First-principles data

crystal & space group & case & method & remark & result \\
\hline
α-SnO & P4/nmm & Cr on Sn's site & r2SCAN+rVV10 & - & no. of unpaired e⁻ (charge 0) 4; Cr local moment for q = 0 (PAW sphere) 3.19 μB \\
one added water molecule (whole or as two hydroxyls) in amorphous In-Ga-Zn oxide (In:Ga:Zn = 1:3:6) & - & - & HSE06 & a learned potential made the glass; not checked against measurements, and a related check on crystals missed & standard deviation over sites beside voids of the energy as two hydroxyls less that as the whole molecule 0.36 eV \\
V_O in TiN(001)/a-Ta$_{2}$O$_{5}$/TiN(001) with 5.2×10¹⁴ cm⁻² extra O & - & in amorphous Ta$_{2}$O$_{5}$, 8.6 Å from the outermost electrode layer at interface 1, site with 3 Ta nearest neighbours, areal density 8.6×10¹³ cm⁻² & LAK & one site in one model; includes a wider rearrangement of the stack; a lone defect's would differ; not checked against measurements & formation energy with E$_{F}$ at the electrode Fermi level, relative to O$_{2}$ molecules 4.69 eV; ΔE$_{scav}$ for this O taking an inner N site of the electrode, with the N displaced towards or into the interface, negative if favorable 5.04 eV; gettering energy of this site's O at pre-existing N vacancies in the electrode (negative = favorable) 0.09 eV; ΔE for O transfer from this site to the nearest interface (negative = exothermic) 3.11 eV \\
amorphous 2:3:1 indium-gallium-zinc oxide & - & H atom (neighbours Zn at 1.85 Å (which has 5 O), Zn at 1.86 Å (4 O); nearest O at 2.57 and 2.58 Å) with the most spin in its sphere at interstitial H (charge 0; as H on metal; nearest metals Zn at 1.9 Å, Zn at 1.9 Å, In at 2.8 Å, In at 3.0 Å and Ga at 3.2 Å) & r2SCAN & a learned potential made the glass; this form is never the stable one in HSE06 & local s spin magnetization inside the PAW sphere 0.194 electrons \\